DFT results

PBE+D3(BJ) predicts that TiReSe4 in P-6m2 (at 1.5 GPa) has a calculated electronic band gap of 0.00 eV.

r²SCAN+SOC predicts that BiMg<sub>2</sub>Rb<sub>2</sub>Sb in P4mm has a calculated electronic band gap of 0.76 eV.

DFT-LDA predicts that ordered CdS<sub>0.5</sub>Se<sub>0.5</sub> in P-4m2 has a calculated electronic band gap of 0.57 eV.

DFT-LDA predicts that PtSe<sub>2</sub>Te<sub>2</sub>V in P3m1 has a calculated electronic band gap of 0.00 eV.

GW (G₀W₀@PBE) predicts that tetragonal HfO<sub>2</sub> has a calculated electronic band gap of 6.16 eV. In the lab, HfO2 (amorphous) shows a band gap of 5.7 eV (electron energy loss spectroscopy).

DFT-LDA predicts that Mg<sub>3</sub>O<sub>4</sub>Sn in Cmmm (constrained to the Mg<sub>3</sub>ZnO<sub>4</sub> lattice) has a calculated electronic band gap of 0.26 eV.

r2SCAN meta-GGA gives CHf<sub>4</sub>N<sub>2</sub> in I-4m2 (ε_[110] = -0.75%, uniaxial) a calculated electronic band gap of 0.00 eV.

DFT (PBEsol) predicts that O<sub>6</sub>Pb<sub>2</sub>SnTi in I4mm ((001) biaxial strain, ε<sub>∥</sub> = -1.5%, ε<sub>⊥</sub> = 0) has a calculated electronic band gap of 2.47 eV.